| formula | space group | system | method | remark | result |
|---|---|---|---|---|---|
| hydroxylated α-cristobalite SiO2(101) with 4.9 single silanols per nm² | - | reaction O-AlEt2* + NH3 → O-AlEt(NH2)* + C2H6 (co-reactant's ligand exchange; following O-H* + AlEt3 → O-AlEt2* + C2H6; the grafted Al is bonded to one O and one OH of the surface), periodic surface cell, 1.63 nm² | transition-state theory on RPBE//r²SCAN+rVV10 | r2SCAN+rVV10 missed its lab check on barriers | lg(r/s⁻¹) per free surface site, gas → TS, 1 Torr, 200 °C 0.4; lg(r/s⁻¹) per free surface site, gas → TS, 1 Torr, 300 °C 0.7; lg(r/s⁻¹) per free surface site, gas → TS, 1 Torr, 400 °C 1.0; lg(k/s⁻¹), adsorbed state → TS, at 100 °C 0.8; lg(k/s⁻¹), adsorbed state → TS, at 200 °C 3.3; lg(k/s⁻¹), adsorbed state → TS, at 300 °C 4.9 |
| reaction Pt(acac)2(g) + 3 SiH2I2(g) → PtSi(s) + 2 CH3C(O)CHCCH2(g) + 2 SiI2(g) + H2(g) + 2 H2O(g) + 2 HI(g) | - | acac: acetylacetonate | ωB97M-V with measured sublimation enthalpies and rev-vdW-DF2's formation energy of the solid | this method missed its lab check | enthalpy of reaction at 298 K 4.16 eV |
| Zn + Hf system (two neutral atoms in free space) | - | lowest electronic state found, positive when Hf carries the partial positive charge | scalar-relativistic r²SCAN | - | μ(R = 2.4 Å) 0.37 D; μ(R = 2.6 Å) 0.32 D |
| organosilicate glass (SiCOH) with CH2 as a quarter of its bridges (modelled as Si32C16O48H32) | - | reaction Si-C + H2O → Si-OH + H-C of one molecule with one Si-C bond, at one 1.87 Å bond picked for a low product, with the attacked Si bonded to 2 O and 2 C, and the leaving C to 2 H and 2 Si at angles of 107°, 111° and 116° to the bond, at the transition state | r²SCAN+rVV10 | the glass is a bond-switching model | ν_imag (rest of the glass frozen) 954 1/cm; distance of the departing carbon atom from the attacked silicon atom 2.25 angstrom; distance between the attacked Si and the O of the molecule 1.91 angstrom; interatomic distance between the reacting molecule's O and the migrating H 1.29 angstrom; distance between the leaving-group carbon and the transferring hydrogen 1.31 angstrom |
| monoclinic HfO2 | P21/c | F on O's site, on the O site with 3 Hf neighbours at a mean 2.08 Å, net spin 1 μB at charge 0 and 0 μB at charge -1 | HSE06 | such energies were too low in their lab check | E_opt (vertical), electron photoionization to the conduction band from charge -1 0.85 eV |
| CH3CH2CH3* on Co(0001) | - | - | rev-vdW-DF2 | - | length of the C–C bond in the adsorbed state 1.52 angstrom |
| unimolecular decomposition SiH(NSi2H6)⁻ → H + Si(NSi2H6)⁻ in vacuum | - | - | ωB97M-V//ωB97X-D3(BJ) | not checked against measurements | dissociation energy D_0 3.17 eV |
| SiF4 on fluorinated monoclinic ZrO2(-111) with 18.0 F/nm² | - | not dissociated, surface concentration 0.75E14 cm-2 | rev-vdW-DF2//r²SCAN+rVV10 | not checked against measurements; the surface is metastable, as it has a lower form | adsorption energy, negative when adsorption is favourable -0.27 eV |
| TiSi | Pnma | (111) surface, outer planes as cut: Ti/Si/Ti/Si at depths of 0.0/0.3/0.4/1.0 Å, axes: 6.5 × 3.6 × 5.0 Å | optB88-vdW//rev-vdW-DF2 | not checked against measurements | surface energy per unit area 2.39 J/m2 |
| amorphous InGaZnO4 (cooled at 270 K/ps) | - | O atom (bonded to 2 In and 2 Ga; 2.80 Å from the defect) at interstitial H (charge -1; as a hydroxyl; nearest metals Ga at 2.3 Å, Ga at 2.6 Å, In at 2.9 Å, Ga at 2.9 Å and Zn at 3.0 Å) | LAK on r²SCAN geometries | such values missed their lab check; a learned potential made the glass; metals trap two of the electrons, and in HSE06 such forms are almost never as stable as charge +1; includes a lasting rearrangement of the glass | C_Q(¹⁷O) 1.93 MHz |
| zinc sulfide | #216 | 1/2[1-10](111) slip, shuffle set, 2% biaxial tensile strain in the slip plane | r2SCAN | not checked against measurements | unstable stacking fault energy γ_usf with relaxation only normal to the slip plane 1021 mJ/m²; u_max/u_slip on the γ-line, with relaxation only perpendicular to the slip plane 0.5; ideal shear strength (atoms relaxed only normal to the slip plane) 8.83 GPa |
| initially bare NiAl(110), after adsorbing 8.7 N per nm² | - | reaction N(g) → N(surface), 0.92 nm² cell | rev-vdW-DF2//r²SCAN+rVV10 | r2SCAN+rVV10 missed its lab check; a rebuilt layer, which a real surface needn't reach; r2SCAN+rVV10's magnetism here may be an artefact; this coverage is unstable against its neighbours, or a lower structure was missed | mean ΔE_rxn from zero up to this coverage -5.53 eV |
| gaseous Si(CH3)3(OSi(OCH3)(OSiH3)2) | - | - | ωB97X-D3(BJ) | - | dipole moment 0.98 D |
| Cl-precovered Mo(110) (5.3 Cl per nm²) with adsorbed CHOH | - | cell cross-section 1.12 nm^2 | optB88-vdW//rev-vdW-DF2 | the same calculation in rev-vdW-DF2 missed its lab check on clean surfaces; an adsorbed state may be short-lived | adsorption energy penalty vs. the clean surface (positive = weaker binding) 0.42 eV |
| dissociative attachment process e + HfOI → O + HfI⁻ in the gas phase | - | - | CCSD(T)//ωB97X-D3(BJ) | not checked against measurements | reaction threshold energy from thermochemistry at 0 K 6.78 eV |
| Al adatom on Al-terminated Cmmm Al2Ti(001) | - | ideal cleavage, energetically preferred termination, b > a | RPBE + transition-state theory with r²SCAN vibrations | the same calculation in r2SCAN missed its lab check on pure metals' adatoms; this ideal face wouldn't be stable in equilibrium | log10 of the defect diffusion coefficient in cm²/s at 300 °C perpendicular to [100] -9.0 |
| the gas-phase dissociation Ni(CO)2(PF3) → Ni(CO)2 + PF3 | - | - | ωB97M-V//ωB97X-D3(BJ) | not checked against measurements | bond strength (BDE, 0 K) 1.24 eV |
| 3C-silicon carbide | - | iron replacing silicon, q = +1, 1 unpaired spin, defect density 1e20 cm⁻³, without phonon-carrier scattering | r²SCAN + T-matrix and Boltzmann transport | this method missed its lab check on dopants that give free carriers; the defect's scattering is probably a little low; leaves out scattering by the defect's spin or reorientation; may not be converged in the phonon mesh | lattice thermal conductivity κL at 200 K 424 W/(m·K); lattice thermal conductivity κL at 400 K 206 W/(m·K); lattice thermal conductivity κL at 600 K 141 W/(m·K) |
| gaseous OsI3⁻ | - | quintet, anion of: osmium triiodide | ωB97X-D3(BJ) | - | charge on the Os atom from Hirshfeld population analysis (HPA) -0.01 e; Hirshfeld partial charge on each iodine atom -0.33 e; Hirshfeld spin population on the Os atom 3.10; integrated spin density on each I atom (Hirshfeld partitioning) 0.30 |
| Si0.5Ge0.5(100)-(2×1), with one Cl on each dimer atom | - | recoil ejection of GeCl from the surface, kick along the outward normal to the group GeCl as a whole, which has 1 Ge-Ge and 2 Ge-Si bonds to the surface and whose Ge lies 2.07 Å below the highest atom, 1.22 nm² cell at 0 K, one trajectory after a recoil of 7.664 eV | r²SCAN molecular dynamics | - | magnetic moment enclosed by the atom-centred spheres of the GeCl at a simulation time of 156.27 fs 0.20 μB; magnetic moment enclosed by the atom-centred spheres of the GeCl at a simulation time of 192.04 fs 0.26 μB |
| surface-bound CH on the mixed Al/Sc-terminated (111) plane of Al3Sc | - | cell cross-section 1.16 nm^2 | rev-vdW-DF2 | lies above a mixture of thinner and denser layers in rev-vdW-DF2 | work function of the adsorbate-covered surface at 5.2 per nm² 3.97 eV; Δq_Bader per adsorbate (mean, negative for electron gain) at 5.2 nm⁻² -2.12 e |
| clean bixbyite In2O3(111) | - | reaction In* + 3 HCl(g) + NH3(g) → In vacancy holding 3 H + InCl3(NH3)(g) at a top In atom (originally bonded to 5 O), 1.78 nm^2 surface supercell | r²SCAN+rVV10 | not checked against measurements; the last uptake includes an O atom's return to its site | overall reaction energy per atom removed -2.66 eV |
| gaseous Se(OEt)⁺ | - | triplet, cation of: ethoxoselenium | ωB97X-D3(BJ) | - | energy of zero-point vibrations 1.910 eV |
| ordered Hf0.5Zr0.5O2 | #7 | rhodium replacing hafnium, polar o-phase, (001) planes stacked Hf/Zr/Hf/Zr, q = -1 | r2SCAN | - | ⟨q_Bader⟩ over 3 O atoms at 2.0 Å from the defect centre -1.19 e; ⟨q_Bader⟩ over 2 O atoms at 2.1 Å from the defect centre -1.23 e; net Bader charge of one oxygen atom located 2.3 Å from the centre of the defect -1.28 e; net Bader charge of one oxygen atom located 2.9 Å from the centre of the defect -1.27 e; net Bader charge of one zirconium atom located 3.1 Å from the centre of the defect 2.66 e; net Bader charge of one oxygen atom located 3.3 Å from the centre of the defect -1.31 e |
| clean tungsten (110) surface | - | reaction Mo(NMe2)4 → Mo(NMe2)3* + NMe2* (Mo(NMe2)4 = tetrakis(dimethylamido)molybdenum) at a full inhibitor layer of butanethiol (bound by BuSH → C4H9* + S* + ½ H2; 2.7 per nm²), less one molecule per cell,, simulation cell cross-section 1.48 nm² | rev-vdW-DF2//r²SCAN+rVV10 | not checked against measurements; the inhibitors move aside, over an unknown barrier; the top may be a constrained point on the way into the layer | ΔE‡ relative to the separated reactants 0.32 eV; shift of the transition-state energy by the inhibitor, inhibited less uninhibited surface, each at its best site 4.55 eV |
| [Bi(C2H3N3)(H2O)7]3+ = [Bi(C2H3N3)(OH)(H2O)6]2+ + H+ (aqueous) | - | ligand, in any protonation state: 1,2,4-triazole | r²SCAN-D4/SMD//B3LYP-D4 with 12 explicit outer waters | the same calculation in ωB97M-V/SMD missed its lab check; the method's mean absolute error on like measurements is 2.6 log units | pK_a at 25 °C -0.5 |
| β-Si3N4 (0001) with surface densities of 6.0 nm⁻² for NH2 and 6.0 nm⁻² for NH | - | O atom (bonded to C; accepting an H bond from N, accepting an H bond from O) of intact adsorbed hexafluoroacetylacetone (enol), surface coverage 0.67 nm⁻² | PBEsol ΔSCF on r²SCAN+rVV10 geometries | not checked against measurements; at best metastable, as a reacted form is lower | core-level O 1s binding-energy shift (relative to O bonded to C in gaseous Hhfac) -4.33 eV |
| elementary step HCHO* + * → HCO* + H* on Ru(0001) | - | - | optB88-vdW//rev-vdW-DF2 | not checked against measurements | reaction energy relative to isolated adsorbed species, without coadsorbate interactions -0.33 eV |
| bare Mo(110) versus methylated amorphous SiO2 (a model of SiOCH), with 2.8 Si-CH3 and 1.4 OH per nm² | - | initial uptake of MoOF4 with no inhibitor, precursor at 10 Pa | transition-state theory on r²SCAN+rVV10 (no better than guessing on published processes) | this method missed its lab check on sticking probabilities; first steps on ideal surfaces, not a film's selectivity; one patch of a glass that a learned potential made; the slab may have a lower form; this approach missed its lab check on selectivity; uptake on Mo(110) may be too high | base-10 logarithm of the uptake rate on Mo(110) relative to SiOCH at 250 °C 4.1; base-10 logarithm of the uptake rate on Mo(110) relative to SiOCH at 400 °C 4.2; base-10 logarithm of the uptake rate on Mo(110) relative to SiOCH at 550 °C 4.2 |
| Pca21-phase HfO2 with Zr on 75% of cation sites, the Zr dopants taking adjacent cation planes normal to the polar phase's c axis in succession | - | tetragonal-phase-mediated homogeneous ferroelectric switching, Zr24Hf8O64 supercell, zero external stress | r2SCAN | the same calculation in r2SCAN+rVV10 missed its lab check; real films switch at far lower fields | intrinsic Ec from the steepest slope of the path (forward) 12.3 MV/cm; intrinsic coercive field from max. dE/dP along the path, backward switching 12.3 MV/cm |
| gas-phase ion-pair dissociation e⁻ + GaH3(OH2) → GaH2(OH2)⁺ + H⁻ + e⁻ | - | - | CCSD(T)//ωB97X-D3(BJ) | not checked against measurements | reaction threshold energy from thermochemistry at 0 K 8.58 eV |
| amorphous indium-zinc oxide (1:5 In:Zn) | - | In atom (neighbours O at 2.13, 2.15, 2.18, 2.18, 2.22 and 2.24 Å; nearest metal Zn at 2.97 Å; 2.58 Å from the defect) at interstitial H (charge 0; as H on metal; nearest metals Zn at 1.7 Å, Zn at 2.2 Å, Zn at 2.6 Å, In at 2.6 Å and Zn at 2.6 Å) | LAK on r²SCAN geometries | a learned potential made the glass; the isotropic part lacks core polarization; this form is never the stable one in HSE06 | Fermi contact term for ¹¹⁵In -61.4 MHz; principal ¹¹⁵In hyperfine coupling constant of least magnitude -58.6 MHz; middle eigenvalue of the In-115 hyperfine matrix (ordered by magnitude) -61.7 MHz; A_max(¹¹⁵In) (hyperfine principal value of largest magnitude) -63.8 MHz |